DFT results

HSE06 on r2SCAN geometries run on amorphous 2:1:3 indium-gallium-zinc oxide, O atom (bonded to 2 In and 1 Zn; 3.46 Å from the defect) at an O vacancy holding two H (charge +2; as one H on metal and a hydroxyl; the missing O was bonded to 1 Ga and 3 Zn; nearest metals Zn at 1.9 Å, Zn at 2.0 Å, Zn at 2.3 Å, Ga at 3.1 Å and Zn at 3.4 Å) (remark: such values missed their lab check; a learned potential made the glass) finished: quadrupole coupling C_Q of ¹⁷O = -4.23 MHz
B3LYP-D4/C-PCM run on the first intermediate in the aqueous cleavage of the Si-O bond of SiF3-OHf(OH)3 (a cluster model of a silicate of Hf) by water, 3 further explicit waters, in pure water, associative path; at this point: adduct finished: Si-O distance (bond to the leaving group) = 1.631 Å
r2SCAN+rVV10 run on amorphous LaAlO3, reaction La-O + H2 → La-H + H-O of one molecule with one La-O bond, at one 2.64 Å bond picked as typical, with the attacked La bonded to 7 O, and the leaving O to 2 Al and 1 La at angles of 92° and 113° to the bond, with the molecule beside it, before it reacts (remark: a learned potential made the glass; other bonds change too) finished: distance from the attacked La to the leaving O = 2.70 Å, distance from the attacked La to the molecule's attacking H = 2.62 Å, distance from the molecule's attacking H to the transferred H = 0.75 Å, distance from the leaving O to the transferred H = 2.56 Å
RPBE//r2SCAN+rVV10 run on chlorinated m-HfO2(-111) with 9.2 Cl/nm², reaction Hf(tfac)3* + Cl* + Htfac(g) → Hf(tfac)4* + HCl(g) (tfac = trifluoroacetylacetonate) at a top Hf atom (originally bonded to 4 O and 3 Cl), 1.31 nm² cell (remark: not checked against measurements; crowded by its periodic images; includes the strain of a crowded layer; may include a rearrangement of the surface) finished: reaction energy of the ligand's uptake = -1.79 eV
r2SCAN molecular dynamics run on non-crystalline InGaZnO4 with OH, rearranged, then with added HF at an areal density of 0.9 nm⁻², recoil ejection of F from the surface, kick along the outward normal to the F atom, which has 1 F-Ga bond to the surface and lies 0.22 Å below the highest atom, 1.16 nm² cell at 0 K (remark: not checked against measurements; the fragment may still share charge with the slab where its flight was stopped; a learned potential made the glass; from the kinematics of one elastic head-on hit from behind, so not a sputtering threshold) finished: minimum He ion energy to give the threshold recoil = 9.91 eV, minimum Ne ion energy to give the threshold recoil = 5.70 eV, minimum Ar ion energy to give the threshold recoil = 6.52 eV, minimum Kr ion energy to give the threshold recoil = 9.46 eV, minimum Xe ion energy to give the threshold recoil = 12.9 eV, minimum electron energy to give the threshold recoil = 47.2 keV
HSE run on O substituting for C, plus added H, near the SiO2/4H-SiC(11-20) interface, 2.5 Å into the 4H-SiC from interface 1 (remark: one site in one model; not checked against measurements) finished: binding energy (positive if bound) relative to interstitial H 6.8 Å into the 4H-SiC (Fermi level at the VBM of 4H-SiC) = 1.49 eV, binding energy (positive if bound) relative to interstitial H 6.8 Å into the 4H-SiC (Fermi level at mid-gap of 4H-SiC) = 2.84 eV, binding energy (positive if bound) relative to interstitial H 6.8 Å into the 4H-SiC (Fermi level at the CBM of 4H-SiC) = 1.05 eV
TASK on r2SCAN+rVV10 geometries run on 2H-MoS2 (P63/mmc) substitutionally doped with rhenium to 5.8×10²⁰ cm⁻³ (3.12% of the molybdenum sites), bulk layered crystal, periodic array of neutral dopants, at the undoped r2SCAN+rVV10 lattice, no spin-orbit coupling (remark: not checked against measurements; the mass is rough, as the band is strongly mixed) finished: band velocity relative to the undoped band's (corrected for the array's band folding, at the Fermi surface) = 0.94
RPBE ΔSCF on r2SCAN+rVV10 geometries run on Mo(110) surface with a 1/2 ML (2×1) oxygen overlayer in threefold sites, C atom (in C6H14N; bonded to H, N and 2 C; C-N 1.49 Å, C-C 1.53 to 1.54 Å) of the adsorbed product of the step SiH3(NiPr2) → SiH3* + NiPr2*, coverage 0.89 per nm² (remark: its lab check passed, but had no case like this; the product may have lower forms) finished: core-level C 1s binding energy (from the Fermi level, calibrated to one measured line) = 285.20 eV